Simulation summary

4H-SiC [P6_3mc], interstitial K
functional: r2SCAN
remark: this charge state isn't settled
closest potassium–carbon distance, charge state -1: 2.13 angstrom

diamond (C), K on a lattice site
functional: HSE06
closest potassium–carbon distance, charge state +1: 1.83 angstrom
Δr(K) from the lattice site, q = +1: 0.41 angstrom
closest potassium–carbon distance, charge state 0: 1.76 angstrom
Δr(K) from the lattice site, q = 0: 0.56 angstrom
closest potassium–carbon distance, charge state -1: 1.74 angstrom
Δr(K) from the lattice site, q = -1: 0.54 angstrom